First-principles data

Q: What does HSE06 hybrid DFT give for La4SbTe3 (Cmmm)?
A: The volume per atom is 34 Å^3/atom.